Compound  Space group  Case  experiment  Functional  Result
Hf2Ti2C3N  R-3m  P substituting for C (next to 6 Hf), 16.7% P  -  PBEsol  a-axis lattice constant 3.171 Å; c-axis length 31.70 Å; average bond length at the dopant site (6 nearest neighbors) 2.594 Å; relative variation of the volume per atom 5.277 %
2H-WSe<sub>2</sub>  P6<sub>3</sub>/mmc  V<sub>W</sub><sup>×</sup> center, Se-rich limit, 24-atom supercell  -  PBE+D3(BJ)  E<sub>f</sub> 3.17 eV
(110) TiO<sub>2</sub>-B surface  -  10.7 Å thin film  TiO2 (rutile, P42/mnm): mean surface energy = 2.2 J/m² (calorimetry)  PET-MAD-S 1.6 (machine-learned potential)  surface energy γ 0.77 J m-2
lithium-intercalated graphite (LiC<sub>6</sub>)  -  (10-10) slab, 11.2 Å thin film  -  PBEsol  N(E) within ~0.2 eV of E<sub>F</sub> 0.276 states/eV per atom